According to r2SCAN with half a core hole, an O atom (of a hydroxyl; neighbours Ga at 1.92 Å (which has 5 O), In at 2.08 Å (5 O); H at 0.980 Å; 0.98 Å from the defect) at interstitial H (charge +1; as a hydroxyl; nearest metals Zn at 2.3 Å, Ga at 2.5 Å, In at 2.6 Å, In at 3.4 Å and In at 3.4 Å) in amorphous In-Ga-Zn-O (In:Ga:Zn = 4:1:1) (spectrum broadened by 1 eV, photon energies calibrated using the experimental ZnO peak) (remark: such values missed their lab check; a learned potential made the glass; includes a lasting rearrangement of the glass) has an E_onset (O K-edge, σ = 0.25 Mb) of 533.37 eV, a center of mass of the O K-edge XAS spectrum between 528 and 548 eV of 540.12 eV, an O K-edge NEXAFS peak position (1st of 2) of 536.0 eV and an energy position of oxygen K-edge XANES peak 2 of 2 of 538.9 eV.
At the r2SCAN meta-GGA level, the 12 O atoms (those within 4 Å of the defect) at interstitial H (charge -1; as H on metal; nearest metals Ga at 1.6 Å, Ga at 1.8 Å, Ga at 3.3 Å, Ga at 3.3 Å and Ga at 3.4 Å) in amorphous Ga2O3 (remark: not checked against measurements; a learned potential made the glass; usually not the lowest form at this charge; without the cell's charged background, about 0.2 eV higher per unit of positive charge) shows a mean O 1s binding energy shift in the initial-state approximation, relative to the same atoms without the defect of -0.07 eV.
According to DFT (PBEsol), polar orthorhombic (Pca21) ZrO2 with uncompensated vacancies on 3.12% of the O sites ((111) film at -2% biaxial strain, Zr32O62 cell, uniform polarization reversal with oxygen crossing the cation planes, through Pbcm) (remark: the same calculation in r2SCAN+rVV10 missed its lab check; real films switch at far lower fields) has an ideal coercive field from the steepest point of the switching energy profile, forward of 11.5 MV/cm and an intrinsic coercive field for backward switching, from the steepest slope of the energy path of 11.8 MV/cm.
At the r2SCAN meta-GGA level, the Va_Te–Na_Cd center in sphalerite-type CdTe (defect charge of -1) shows a q_Bader(Cd) averaged over 2 atoms 2.7 Å from the defect center of 0.32 e, a q_Bader(Te) averaged over 3 atoms 3.7 Å from the defect center of -0.71 e, a Bader effective charge of an individual Cd atom at a distance of 4.0 Å from the defect center of 0.56 e, a q_Bader(Te) averaged over 2 atoms 4.4 Å from the defect center of -0.62 e, a q_Bader(Te) averaged over 2 atoms 4.6 Å from the defect center of -0.62 e and a q_Bader(Cd) averaged over 4 atoms 4.9 Å from the defect center of 0.60 e.